Simulation summary

When spinel tin nitride is calculated with MACE-MPA-0 (machine-learned potential), the energy relative to the I-43d structure is -140.9 meV/atom. We ran r2SCAN+D3(BJ) on Si3P4 (P63) (remark: doubtful: it includes the strain energy of another functional's geometry) and found that its energy relative to the I-43d structure is 41.13 meV/atom. We ran GFN1-xTB (tight binding) on β-silicon nitride (P6_3/m) (initial space group P63/m) and found that its energy relative to the I-43d structure is -105.7 meV/atom. When beta-Ge3N4 (P63/m) (started as P63/m) is calculated with PET-OMAD-S (machine-learned potential), the energy relative to the I-43d structure is -46.83 meV/atom.